First-principles data

AlN, mercury incorporated on the aluminum sublattice (HgAl), charge 0, spin 1/2, about C3v symmetry, nucleus: Al with 4 N at 1.87 to 1.89 Å, 1.89 Å from the atom with the most spin, mean of 3 alike by r2SCAN on HSE06 geometries (remark: the isotropic part lacks core polarization) → ²⁷Al isotropic hyperfine coupling constant -18.9 MHz, ²⁷Al anisotropic hyperfine constant b (A∥ = a + 2b) 0.43 MHz